DFT results

## CuGeAsSe (Pca21)
a fit to the RPA's screening (on r2SCAN's bands) results
screening wavenumber: 1.22 Å⁻¹

## ZnGaAsS (Pmn21)
a fit to the RPA's screening (on r2SCAN's bands) results
screening wavenumber: 1.23 Å⁻¹

## Sr8Ca18HgO27 (R-3m, rhombohedral)
a fit to the RPA's screening (on r2SCAN's bands) results
screening wavenumber: 1.39 Å⁻¹

## CdZnTe2 (I-42d, tetragonal)
a fit to the RPA's screening (on r2SCAN's bands) results
screening wavenumber: 1.15 Å⁻¹